First-principles data

Ga1 S2 Te3 Y6 (C2/m) | r²SCAN+rVV10 | free-carrier plasma frequency: 3.52 eV | Fermi-surface rms average of vF: 5.57 ×10⁵ m/s | resistivity–mean free path product (ρλ): 22.8 ×10⁻¹⁶ Ω m² | plasma frequency along the direction where it is lowest: 2.36 eV | ħω_p (max): 4.06 eV | resistivity × MFP along the best axis: 16.9 ×10⁻¹⁶ Ω m²
Sr2FePuO6 (P21/c) | HSE06 | calculated bandgap: 2.68 eV
sodium ytterbium tantalum oxide Na3YbTa4O12 (Pm) | r2SCAN | N(EF) with SOC: 0.31 per eV per atom
Mn-Fe-Ni compound MnFe2Ni (I4/mmm) | r2SCAN | mean Bader effective charge QB of Mn: 0.45 e | mean Bader effective charge QB of Fe: 0.06 e | mean Bader effective charge QB of Ni: -0.56 e